Computed values

Crystal, System, Theory, Remark, Initial-state O 1s core-level shift (CLS) from the mean O binding energy in the defect-free film [eV], "Initial-state contribution to the O 1s binding energy shift, referenced to the same atom with no defect present [eV]"
amorphous InGaZnO4 generated with a cooling rate of 3 K/ps, "O atom (bonded to 2 In, 1 Ga and 1 Zn; 2.87 Å from the defect) at an O vacancy holding two H (charge 0; as two H on metals; the missing O was bonded to 2 In and 1 Ga; nearest metals Ga at 1.9 Å, In at 2.0 Å, In at 2.5 Å, Zn at 3.1 Å and Ga at 3.4 Å)", r2SCAN, not checked against measurements; a learned potential made the glass; with the core hole its sign may differ, 0.31, -0.05
amorphous In2O3, "O atom (bonded to 4 In; 3.14 Å from the defect) at an O vacancy (charge +2; the missing O was bonded to 4 In; nearest metals In at 2.2 Å, In at 2.4 Å, In at 2.4 Å, In at 2.7 Å and In at 4.0 Å)", r2SCAN, "not checked against measurements; a learned potential made the glass; without the cell's charged background, about 0.2 eV higher per unit of positive charge; with the core hole its sign may differ", 0.42, 0.00
amorphous InZnO_x (In/Zn = 1/3), "O atom (bonded to 1 In and 3 Zn; 2.62 Å from the defect) at an O vacancy (charge +2; the missing O was bonded to 2 In and 2 Zn; nearest metals In at 2.1 Å, Zn at 2.6 Å, Zn at 2.6 Å, In at 2.7 Å and Zn at 3.2 Å)", r2SCAN, "not checked against measurements; a learned potential made the glass; includes a lasting rearrangement of the glass; without the cell's charged background, about 0.2 eV higher per unit of positive charge; with the core hole its sign may differ", 0.26, 0.09
amorphous InZnO_x (In/Zn = 1/2), "O atom (bonded to 1 In and 2 Zn; to 2 In and 2 Zn without the defect; 2.76 Å from the defect) at an O vacancy (charge +2; the missing O was bonded to 3 In and 2 Zn; nearest metals Zn at 2.2 Å, In at 2.4 Å, In at 2.4 Å, Zn at 2.4 Å and In at 2.6 Å)", r2SCAN, "not checked against measurements; a learned potential made the glass; without the cell's charged background, about 0.2 eV higher per unit of positive charge; with the core hole its sign may differ", 0.20, 0.34
amorphous oxide with a metal composition of In:Ga:Zn = 3:1:2, "O atom (bonded to 3 In; to 4 In without the defect; 3.44 Å from the defect) at interstitial H (charge -1; as a hydroxyl; nearest metals Zn at 2.5 Å, Ga at 2.6 Å, Zn at 2.6 Å, Zn at 2.6 Å and In at 2.7 Å)", r2SCAN, "not checked against measurements; a learned potential made the glass; it may ionize in a larger cell; metals trap two of the electrons, and in HSE06 such forms are almost never as stable as charge +1; includes a lasting rearrangement of the glass; without the cell's charged background, about 0.2 eV higher per unit of positive charge; with the core hole its sign may differ", -0.23, -0.43
amorphous InGaO_x (In/Ga = 1/5), "O atom (bonded to 2 In and 1 Ga; 3.62 Å from the defect) at interstitial H (charge +1; as a hydroxyl; nearest metals Ga at 2.4 Å, Ga at 2.5 Å, In at 2.7 Å, Ga at 2.8 Å and Ga at 3.0 Å)", r2SCAN, "not checked against measurements; a learned potential made the glass; without the cell's charged background, about 0.2 eV higher per unit of positive charge; with the core hole its sign may differ", -0.18, 0.12
amorphous oxide with a metal composition of In:Ga:Zn = 2:1:2, "O atom (bonded to 1 Ga and 3 Zn; 3.37 Å from the defect) at an O vacancy (charge 0; the missing O was bonded to 1 In, 1 Ga and 2 Zn; nearest metals Zn at 1.6 Å, Ga at 1.8 Å, Zn at 1.8 Å, In at 2.9 Å and Zn at 3.4 Å)", r2SCAN, not checked against measurements; a learned potential made the glass; with the core hole its sign may differ, 0.07, -0.17
amorphous oxide with a metal composition of In:Ga:Zn = 4:2:3, "O atom (bonded to 1 In, 1 Ga and 1 Zn; 3.57 Å from the defect) at interstitial H (charge +1; as a hydroxyl; nearest metals Ga at 2.4 Å, In at 2.7 Å, Ga at 2.8 Å, In at 2.8 Å and In at 2.8 Å)", r2SCAN, "not checked against measurements; a learned potential made the glass; without the cell's charged background, about 0.2 eV higher per unit of positive charge; with the core hole its sign may differ", -0.18, 0.18